hybrid DFT (HSE06) gives triclinic Ca2Hf3O8 (space group P-1) a calculated band gap of 5.64 eV.
r²SCAN+rVV10 predicts that the trigonal Ca3Th3F16(10-10) surface (space group P321) has a surface energy of 0.62 J/m2.
DFT (r2SCAN) gives trigonal ZrAl4C4 (space group P-3m1) a density of 3.86 g/cm³, a cohesive energy of 6.00 eV/atom and a states at Fermi level of 0.078 per eV per atom.
hybrid DFT (HSE06) gives triclinic Al36IrB11N48 (space group P1) a calculated band gap of 1.68 eV.
DFT (PBEsol) gives the tetragonal AcRhSi3(100) surface (space group I4mm) a surface energy of 1.28 J/m2.
r²SCAN+U predicts that the cubic Cu6SnO8(331) surface (space group Fm-3m) has a surface energy of 1.07 J/m2.
r²SCANh gives triclinic Lu15AlTi8O40 (space group P1) a calculated band gap of 4.50 eV.
r²SCAN+rVV10 predicts that NaTaOCl4 (space group C2) has a magnetic moment of 0.00 μB/atom.
r²SCAN+rVV10 gives tetragonal K4PtSn9 (space group I4mm) a calculated least direct gap of 1.33 eV.
DFT (r2SCAN) gives CuAu-ordered Ga0.5Al0.5As a shear modulus of 46 GPa and a Young's modulus of 115 GPa.
DFT (PBEsol) predicts that V2CP2 (space group P63/mmc) has a shear modulus of 105 GPa and a Young's modulus of 267 GPa.
hybrid DFT (HSE06) predicts that monoclinic Gd7ZrTa8O32 (space group C2) has a calculated band gap with spin-orbit coupling of 0.70 eV.
DFT (r2SCAN) predicts that the (310) surface of Zr4MoC5 (space group I4/m) has a work function of 3.57 eV.
r²SCAN+U predicts that orthorhombic Mg9MnO10 (space group Cmmm) has a shear modulus of 124 GPa and a Young's modulus of 298 GPa.
HSEsol gives BiTeOF7 (space group P-1) a volume of 17.3 Å³/atom.
DFT (r2SCAN) gives the hexagonal ZnWN2(0001) surface (space group P6_3mc) (remark: may be polar) a surface energy of 1.72 J/m2.
the study of a defect (r²SCAN, against HSE06's band edges, with one trapped carrier's self-interaction removed) gives a Na atom occupying a Cd lattice site in orthorhombic CsLaCdTe3 (space group Cmcm) a defect's formation energy in mid-gap, under the growth that favours it of 0.14 eV, a peak energy of the acceptor's emission of 1.37 eV and a defect's classical barrier to capture of 0.69 eV.
DFT (r2SCAN) gives orthorhombic RaCa2La9Cu6N12 (space group Amm2) a surface energy of the lowest termination of the easiest face of 0.46 J/m².
r²SCAN+rVV10 predicts that orthorhombic Cs2LiAlAs2 (space group Ibam) has a volume of 28.4 Å³/atom.
r²SCAN+U predicts that rhombohedral MnTa(PO4)3 (space group R-3) has a magnetic moment of 0.00 μB/atom.
r²SCAN+rVV10 gives Mg7MoSn8Sb16 (space group P-4) a calculated band gap of 0.15 eV.
r²SCAN+rVV10 gives monoclinic ordered Mg0.8Zn0.2S (space group P2/m) a density of 3.00 g/cm³, an energy above competing phases of 55 meV/atom and a cohesive energy of 3.93 eV/atom.
hybrid DFT (HSE06) predicts that tetragonal Ag2BeSiTe4 (space group I-4) has a calculated least direct gap of 1.85 eV.
DFT (r2SCAN) gives hexagonal CsZr2Nb14V9Cr12Si6Te2 (space group P-6m2) a magnetic moment of 0.00 μB/atom.